Calculated properties

r2SCAN+rVV10 gives Y5Sb4Se (Immm, no. 71) a magnetization M of 0.0 μB per atom.